Calculated properties

[PBEsol] Cu6MoZr (No. 25) (remark: doubtful: it includes the strain energy of another functional's geometry): formation energy = 0.08 eV/atom
[PBEsol] Zn3Mg2O5 (No. 44), -1.5% uniaxial strain along [100]: E_strain = 1.048 meV/atom, applied uniaxial stress (σ > 0 for tension) = -1.802 GPa
[LDA] Ti3AlSi (Pm-3m): density of states within about 0.2 eV of the Fermi energy = 0.862 states/eV per atom
[PBE] SnSi3O8 (No. 5) (remark: without LO-TO splitting): maximum zone-center phonon frequency (no LO-TO splitting) = 1156 1/cm
[HSE06] FeCrO3 (No. 161): magnetization M = 0.00 Bohr magnetons per atom
[HSEsol] InAlPSb (No. 25): calculated bandgap = 0.87 eV
[LDA] GaIn4ScN6 (No. 156): volume = 14.2 Å³ per atom
[PBEsol] Cd4S2SeTe (P3m1), P3m1 order with 30% unlike pairs: ρ = 5.415 g/cm^3, nearest-neighbor distance averaged over all atoms = 2.574 Å, a = 4.268 Å, lattice parameter c = 28.00 Å
[PBEsol] Al6NiCo2 (No. 164), on the lattice of Co2NiSi6: density of states within about 0.2 eV of the Fermi energy = 0.502 states/eV per atom
[B3LYP] MoSeTe (No. 160), +4.5% shear strain between [1-100] and [11-20]: calculated bandgap = 1.44 eV
[PW91+SOC] AuPt (No. 123): density of states within about 0.2 eV of the Fermi energy = 0.729 states/eV per atom
[GW (G₀W₀@PBEsol)] SnC (P63mc): calculated minimum direct energy gap = 1.379 eV
[MACE-MPA-0 (machine-learned potential)] NiMn3La4Si4 (No. 25) (remark: without LO-TO splitting): maximum zone-center phonon frequency (no LO-TO splitting) = 286 1/cm
[SevenNet-l3i5 (machine-learned potential)] Al4ZnCdO8 (No. 216) (remark: without LO-TO splitting): maximum zone-center phonon frequency (no LO-TO splitting) = 807 1/cm
[r²SCAN] lacunar spinel AlMo4S8 (No. 216) (remark: doubtful: the average over energy may be far from the value at the Fermi level itself, and can even change the other way): density of states within about 0.4 eV of the Fermi energy = 0.334 states/eV per atom, spin polarisation in the vicinity of the Fermi level = -45.88 %
[PET-OMAD-S+D3(BJ) (machine-learned potential)] AlAuBr4 (No. 65): formation energy = -0.76 eV/atom